First-principles data

α-cristobalite SiO2(101) with single silanols (one OH per surface Si) at 4.9 per nm², reaction O-TaCl4* + SiH4 → O-TaHCl3* + SiH3Cl (ligand swap with a co-reactant; following O-H* + TaCl5 → O-TaCl4* + HCl; the grafted Ta is bonded to one O and one OH of the surface), 1.63 nm² cell by transition-state theory on RPBE//r²SCAN+rVV10 (remark: not checked against measurements) -> log rate (base 10, s⁻¹ per free site) with the gas at 1 Torr as the initial state, at 100 °C -7.7, log rate (base 10, s⁻¹ per free site) with the gas at 1 Torr as the initial state, at 200 °C -5.3, log rate (base 10, s⁻¹ per free site) with the gas at 1 Torr as the initial state, at 300 °C -3.8, log rate (base 10, s⁻¹ per free site) with the gas at 1 Torr as the initial state, at 400 °C -2.7
Si(100)-(2×1) surface with every surface dimer terminated by one F per atom, etch step (*Si)2(*SiF)Si• + C2F6(g) → (*Si)2(*SiF)SiF + CF3(CF2)(g) (the dangling bond taking F from C2F6), 1.18 nm² cell by transition-state theory on HSE06-D3(BJ)//r²SCAN+rVV10 with a ωB97M-V cluster correction (remark: r2SCAN+rVV10 missed its lab check on barriers; semilocal DFT tends to lower or remove radicals' barriers) -> lg(r/s⁻¹) per free surface site at 25 °C, starting from the gas at a pressure of 1 Torr -18.4, lg(r/s⁻¹) per free surface site at 250 °C, starting from the gas at a pressure of 1 Torr -9.6, lg(r/s⁻¹) per free surface site at 600 °C, starting from the gas at a pressure of 1 Torr -4.6, log10(k/s⁻¹) from the adsorbed state at 25 °C -9.9, log10(k/s⁻¹) from the adsorbed state at 250 °C 0.0